{"compound": "amino-functionalized HfO2(001) (monoclinic phase, μ-NH2 coverage 3.8/nm², μ-OH coverage 3.8/nm²)", "system": "reaction NH2* + aniline → NHPh* + NH3, lateral cell area: 1.06 nm²", "method": "optB88-vdW//r²SCAN+rVV10", "remark": "not checked against measurements; the slab has a lower form", "reaction energy before product desorption, relative to the separated reactants [eV]": -0.23, "reaction energy to the fully separated products, referenced to the separated reactants [eV]": 0.06, "energy required to desorb the gaseous product [eV]": 0.29}